Simulation summary

Task: estimate the PBEsol result for SrHg2As2 [R-3m].
Answer: ρ 7.778 g/cc, mean nearest-neighbor separation 2.742 Å, unit-cell parameter a 4.452 Å, c-axis lattice parameter 23.83 Å and mean bond length between the Hg site and its 3 nearest neighbours 2.625 Å

Q: What does PET-MAD-S 1.6 (machine-learned potential) give for Hf3Cu2Ag [Cmm2]?
A: The shear modulus (VRH average) is 49.68 GPa, the Young's modulus (Voigt–Reuss–Hill average) is 131.0 GPa, the maximum zone-centre phonon frequency ω_max of the modelled cell is 178.1 cm⁻¹, the enthalpy of mixing ΔH_mix from the P4/nmm end members HfCu and HfAg is 23.45 meV atom⁻¹, the polycrystalline Poisson's ratio ν (Hill average) is 0.319 and the polycrystalline longitudinal elastic wave velocity vl is 3.929 km/s.

Q: What does LDA give for VRhSb [F-43m]?
A: The V/N is 18 Å³ per atom.

Q: What does PBEsol give for AgIn2Sn [Cm]?
A: The heat of formation is 0.0 eV/atom.

Task: estimate the PET-OMat-S (machine-learned potential) result for TaCrSiC3 [P3m1].
Answer: elastic stiffness constant C44 47.09 GPa, polycrystalline Poisson's ratio ν (Hill average) 0.297, polycrystalline longitudinal elastic wave velocity vl 6.097 km/s, transverse elastic wave velocity in the polycrystal 3.277 km/s and Debye temperature (elastic) 478.0 K

Task: estimate the LDA (VWN)+SOC result for Ta2NbIr [P4/mmm].
Answer: N(E) within ~0.2 eV of EF 0.695 states/eV per atom and mean carrier speed at the Fermi energy 4.098 10⁵ m/s

Task: estimate the HSE06 result for Y2ZnGeO6 [R3].
Answer: calculated minimum direct energy gap 5.324 eV

Task: estimate the HSE06 result for Y6Pd2LiZn3 [I4mm] (on the lattice of Y6Pd2LiAg3).
Answer: N(E) within ~0.4 eV of EF 0.580 states/eV per atom

Task: estimate the HSE06+D3(BJ) result for PtSnS2Se2 [Pm] (at 6 GPa).
Answer: calculated energy gap 0.3 eV

Task: estimate the r2SCAN+SOC result for GaAl2BAs4 [R3m].
Answer: electron band mass 0.10 m₀

Task: estimate the vdW-DF2 result for CuNi2Sn [P4/mmm] (remark: doubtful: the cell and its end members may not have kept one structure).
Answer: enthalpy of mixing ΔH_mix from the Pm-3m end members Ni3Sn and Cu3Sn 0.761 meV atom⁻¹

Q: What does RPA@r2SCAN give for BeMgSe2 [P-4m2]?
A: The heat of formation is -1.2 eV/atom.

Q: What does PBEsol give for Rb2SeCl4IBr [I4mm] (+2.4% biaxial strain in the (110) plane)?
A: The one-third of the trace of the high-frequency dielectric tensor is 4.097 and the zero-frequency electronic refractive index (directional average) is 2.024.

Task: estimate the PBEsol result for Eu2Pd4AsP3 [Amm2].
Answer: unit-cell parameter a 5.898 Å, b 5.867 Å, c-axis lattice parameter 9.863 Å, ρ 8.734 g/cc and mean nearest-neighbor separation 2.505 Å

Q: What does PBEsol give for yttrium orthoaluminate perovskite (-2.4% biaxial strain in the (001) plane)?
A: The ΔE vs. the undeformed cell is 13.71 meV atom⁻¹ and the average of the two in-plane principal stresses (tension taken as positive) is -9.324 GPa.

Q: What does r2SCAN+D4 give for Al6N4PAs [P3m1]?
A: The V/N is 13 Å³ per atom.